Within r2SCAN+U, As2 F2 O8 Sr1 V2 (space group P1) is found to have a mass density of 4.22 g/cc and a formation energy ΔEcp relative to the most competing phases of 36 meV/atom. YSb(PO4)2 (space group I-4m2) was studied in HSE06 hybrid DFT, where its theoretical minimum vertical gap between the valence and conduction bands equals 5.22 eV, its bandgap calculated with spin–orbit coupling (SOC) equals 4.98 eV, its mass density equals 4.53 g/cc and its formation energy ΔEcp relative to the most competing phases equals 72 meV/atom. Within r2SCAN meta-GGA, CoTiO3 (space group R-3) is found to have a theoretical minimum vertical gap between the valence and conduction bands of 1.38 eV. Within r2SCAN, with independent particles, rhodium tin hydride (Rh₇Sn₃H₂) (space group Cmmm) is found to have a film extinction coefficient at 193 nm of 1.80 and a n_film(193 nm) of 1.88. Within Boltzmann equation in the hybrid HSE06, Cr1 In1 O6 Te1 (space group P321) (temperature: 300) (remark: without scattering by spins) is found to have a HSE06 lattice thermal conductivity κ_lat at room temperature, averaged over x, y and z of 13.57 W/(m·K), a HSE06 Boltzmann-transport lattice thermal conductivity κl along the poorest-conducting direction at room temperature of 13.40 W/(m·K) and an anisotropy factor κ_lat(max)/κ_lat(min) at room temperature from the BTE with the HSE06 hybrid functional of 1.02. Within Meep, on r2SCAN+U with the gap of HSE06, strontium vanadium oxide (SrV₄O₁₀) (space group P1̄) is found to have an extinction ratio of the wire-grid polariser at a wavelength of 248 nm of 14.5 dB and a 248 nm transmittance as a wire-grid polarizer of 59 %. α-boron suboxide was studied in HSE06 hybrid DFT, where its HSE06 lattice thermal conductivity in the a direction at room temperature from the phonon BTE equals 296.26 W/(m·K), its κL along b at room temperature (BTE, HSE06) equals 296.26 W/(m·K), its HSE06 κph(300 K) along the crystallographic c axis from the Peierls–Boltzmann equation equals 217.86 W/(m·K), its thermal-conductivity-weighted median phonon mean free path at room temperature from HSE06 BTE calculations equals 837.7 nm, its directionally averaged lattice thermal conductivity κL of the isotopically pure crystal at room temperature from the HSE06 phonon BTE equals 311.69 W/(m·K) and its relative contribution of four-phonon processes to the scattering of heat-carrying modes at room temperature, from the Boltzmann transport equation with HSE06 equals 0.9 %. Within Meep, on r2SCAN, Tc2Co (space group Cmcm) is found to have an image contrast of the mask's dense lines of 91.2 % and a two-pitch best-focus delta of the mask of 14.8 nm. Within HSE06 hybrid DFT, spinel ZnSc₂O₄ (temperature: 300) is found to have a largest principal value of the lattice thermal conductivity tensor at room temperature (HSE06, phonon BTE) of 15.17 W/(m·K), a directionally averaged lattice thermal conductivity κL of the isotopically pure crystal at room temperature from the HSE06 phonon BTE of 15.33 W/(m·K), a relative contribution of four-phonon processes to the scattering of heat-carrying modes at room temperature, from the Boltzmann transport equation with HSE06 of 5.3 %, a thermal-conductivity-weighted median phonon mean free path at room temperature from HSE06 BTE calculations of 82.6 nm, a HSE06 lattice thermal conductivity in the a direction at room temperature from the phonon BTE of 15.17 W/(m·K) and a κL along b at room temperature (BTE, HSE06) of 15.17 W/(m·K). Within r2SCAN meta-GGA, calcium-ferrite-type CaGa₂O₄ is found to have a lattice thermal conductivity κa at room temperature from r2SCAN BTE calculations of 6.71 W/(m·K), a lattice contribution to the thermal conductivity along b at room temperature (Boltzmann transport, r2SCAN meta-GGA) of 10.68 W/(m·K), a c-axis phonon thermal conductivity κph at room temperature (Boltzmann transport equation, r²SCAN meta-GGA) of 6.21 W/(m·K), a Λ50 at room temperature (phonon BTE, r2SCAN) of 24.8 nm, a Tr(κL)/3 of the isotopically pure material at room temperature (BTE, r2SCAN functional) of 7.93 W/(m·K) and a four-phonon contribution to the total scattering rate of heat-carrying phonons at room temperature (BTE, r2SCAN) of 3.5 %. Within Boltzmann equation in r2SCAN, with Zn's mass set to 54.9, ZrCuSiAs-type LaZnAsO (temperature: 300, mass of: Zn, mass: 54.9) is found to have an average lattice thermal conductivity at room temperature (BTE, r2SCAN) with the atomic mass of one element changed of 6.65 W/(m·K), a r2SCAN Boltzmann-transport lattice thermal conductivity κl along the best-conducting direction at room temperature after mass substitution on one element of 8.28 W/(m·K), a minimum over directions of the lattice thermal conductivity κl at room temperature from r2SCAN Boltzmann transport with mass substitution on one element of 3.38 W/(m·K), a κL,max/κL,min at room temperature (r²SCAN, BTE, mass of one element modified) of 2.45, an isotopically pure average lattice thermal conductivity at room temperature (r2SCAN, BTE, one element's mass changed) of 6.69 W/(m·K) and a mean relative phonon linewidth at room temperature (BTE, r2SCAN, one element's mass changed) of 1.80 %. C1 N4 Ti5 (space group R3̄m) was studied in optB86b-vdW, where its V/N equals 10 Å³/atom. Within r2SCAN+U, barium copper cadmium fluoride (BaCuCdF₇) (space group P2₁/c) is found to have a thermal-conductivity-weighted median phonon mean free path Λ50 at room temperature (Boltzmann transport, r2SCAN with Hubbard U) of 12.0 nm and a Γ_4ph/Γ_total of heat-carrying phonons at room temperature (r2SCAN+U, BTE) of 11.7 %. Ca1 Ce1 O8 P2 (space group I4̄m2) was studied in r2SCAN+rVV10, where its V/N equals 12 Å³/atom. NaBa3Ti5Ta3O21 (space group Cmc21) was studied in r2SCAN meta-GGA, where its net spin moment equals 0.0 μ_B/atom. Within Boltzmann equation in r2SCAN+U, gold chromium oxide (AuCrO₄) (space group P1̄) is found to have a wave-like tunneling fraction of the lattice thermal conductivity at room temperature from the Boltzmann transport equation with r2SCAN+U of 1.78 % and a mean relative phonon linewidth at room temperature (r2SCAN+U) of 1.5 %.